DFT results

At the DFT (PBEsol) level, a sheet of Ge4S6TeSe (remark: doubtful) shows a vacuum work function of 5.30 eV.

At the hybrid DFT (HSE06) level, the (11-20) surface of Ru5Ni3 (space group P3m1) (4.0 Å film) (remark: doubtful) shows a vacuum work function of 4.14 eV.

At the DFT (r2SCAN) level, the (10-10) surface of MnHfSb2 (space group P-3m1) (3.4 Å film) (remark: doubtful) shows a vacuum work function of 4.67 eV.

At the DFT (r2SCAN) level, the (11-20) surface of AgZnGa (space group P3m1) (7.3 Å film) shows a vacuum work function of 4.00 eV.

According to AM05, orthorhombic Pd-Zn compound PdZn5 (010) (space group No. 65) (11.5 Å thick film) has a vacuum work function of 3.33 eV.

At the hybrid DFT (HSE06) level, monoclinic Sr-Ca-Zn compound Sr4Ca3Zn2 (010) (space group No. 12) (6.3 Å thick film) shows a vacuum work function of 2.76 eV.

According to r²SCAN+SOC, tetragonal Ba-Pt-Ga compound BaPtGa (100) (space group No. 129) (11.6 Å thick film) has a vacuum work function of 2.72 eV.

According to DFT (r2SCAN), the (100) surface of Ba2Sr6Ca (space group C2/m) (12.6 Å film) has a vacuum work function of 2.46 eV.